Formula	Case	Functional	Remark	Result
pristine TiN(100)	reaction GaMe3 → GaMe2* + Me* (GaMe3 = trimethylgallium) at a full inhibitor layer of aniline (bound by aniline → C6H6N* + ½ H2; 4.5 per nm²), surface cell area 1.78 nm², p = 10 Pa	transition-state theory on rev-vdW-DF2//r2SCAN+rVV10	not checked against measurements; from a constrained structure, not a true saddle; with estimated vibrations	log10 of the rate constant of the reaction from the adsorbed state in s⁻¹ (250 °C) -11.6
bare W(110) slab	reaction MoO2(acac)2 → C10H13MoO6* + H* (by C-H scission; MoO2(acac)2 = bis(acetylacetonato)dioxomolybdenum) at a full inhibitor layer of butanethiol (bound by BuSH → C4H9S* + ½ H2; 6.1 per nm²), surface cell area 1.48 nm², p = 10 Pa	transition-state theory on rev-vdW-DF2//r2SCAN+rVV10	not checked against measurements; from a constrained structure, not a true saddle; with estimated vibrations	log10 of the rate constant of the reaction from the adsorbed state in s⁻¹ (250 °C) -52.2
α-cristobalite SiO2(101) with 4.9 Cl per nm²	reaction RuCp2 → Ru(C5H5)* + C5H5* (opening one of the surface's Si-O bonds; RuCp2 = bis(cyclopentadienyl)ruthenium), 1.63 nm² cell, gas at 10 Pa	transition-state theory on rev-vdW-DF2//r2SCAN+rVV10	this method missed its lab check on sticking probabilities; other bonds change too; with estimated vibrations	log10 of the rate constant of the reaction from the adsorbed state in s⁻¹ (250 °C) -44.3
amorphous HfO2 with 6.7 OH per nm²	reaction O-[C6H11]* + MoO2Cl2 → O-MoOCl2(O[C6H11])* at a full inhibitor layer of 3-hexyne (bound by hexyne + H* → C6H11*; 2.5 per nm²), less one molecule per cell,, 1.19 nm² cell, gas at 10 Pa	transition-state theory on rev-vdW-DF2//r2SCAN+rVV10	not checked against measurements; from a constrained structure, not a true saddle; one patch of a glass that a learned potential made; with estimated vibrations	log10 of the rate constant of the reaction from the adsorbed state in s⁻¹ (400 °C) 2.0
bare Ru(0001) slab	reaction [C4H9S]* + CoCp2 → C5H5* + [C4H9S]Co(C5H5) (CoCp2 = bis(cyclopentadienyl)cobalt) at a full inhibitor layer of butanethiol (bound by BuSH → C4H9S* + ½ H2; 5.7 per nm²), surface cell area 1.57 nm², p = 10 Pa	transition-state theory on optB88-vdW//r2SCAN+rVV10	not checked against measurements; from a constrained structure, not a true saddle; with estimated vibrations	log10 of the rate constant of the reaction from the adsorbed state in s⁻¹ (250 °C) -47.2
bare Cu(111) slab	reaction Hf(NMe2)4 → C8H23HfN4* + H* (by C-H scission; Hf(NMe2)4 = tetrakis(dimethylamido)hafnium) at a full inhibitor layer of octylphosphonic acid (bound by OctPO3H2 → PC8H18O3* + ½ H2; 5.4 per nm²), surface cell area 1.48 nm², p = 10 Pa	transition-state theory on optB88-vdW//r2SCAN+rVV10	not checked against measurements; a structure isn't fully relaxed; a surface atom is drawn up, over an unknown barrier; from a constrained structure, not a true saddle; its electronic state is in doubt; the inhibitors move aside, over an unknown barrier; with estimated vibrations	log10 of the rate constant of the reaction from the adsorbed state in s⁻¹ (250 °C) -37.8
bare Mo(110) slab	reaction MoO2Br2 → MoOBr2* + O* at a full inhibitor layer of butanethiol (bound by BuSH → C4H9S* + ½ H2; 5.9 per nm²), surface cell area 1.54 nm², p = 10 Pa	transition-state theory on optB88-vdW//r2SCAN+rVV10	not checked against measurements; from a constrained structure, not a true saddle; the adsorbed precursor is ionized, so this holds only at about one per cell; the inhibitors move aside, over an unknown barrier; the top may be a constrained point on the way into the layer; with estimated vibrations	log10 of the rate constant of the reaction from the adsorbed state in s⁻¹ (400 °C) -6.5